First-principles data

Within r2SCAN+D3(BJ), CBrN in I4mm is found to have a density of 2.247 g/cm³, a mean distance to the nearest neighbour of 1.365 Å, a lattice constant c of 5.721 Å and a mean distance from the Br site to its first shell of neighbours of 1.780 Å. Experiment gives CBrN (Pmmn) a density of 2.01 g/cm³ (291 K).
orthorhombic NiS in Cmc2₁ was studied in GGA-PBEsol, where its density equals 4.933 g/cm³, its mean distance to the nearest neighbour equals 2.151 Å, its lattice constant a equals 3.398 Å, its lattice constant b equals 5.918 Å, its lattice constant c equals 6.077 Å and its mean distance from the Ni site to its 4 nearest neighbours equals 2.155 Å. In the lab, NiS (rhombohedral, R3m) shows a density of 5.5 g/cm³.
orthorhombic Zn₂Mg₂S₃Te in Pmmm was studied in r²SCAN, where its density equals 4.419 g/cm³, its mean distance to the nearest neighbour equals 2.574 Å, its lattice constant a equals 3.678 Å, its lattice constant b equals 5.516 Å, its lattice constant c equals 7.468 Å and its mean distance from the Zn site to its 6 nearest neighbours equals 2.671 Å.
Within r²SCAN, cubic InAu₆Sr₂ in Fm-3m is found to have a density of 11.35 g/cm³, a mean distance to the nearest neighbour of 2.865 Å, a lattice constant a of 9.514 Å and a mean distance from the In site to its 6 nearest neighbours of 2.718 Å.